Pt6Pd5Si in Cmmm
functional: PBEsol
average volume per atom: 14.5 Å³ per atom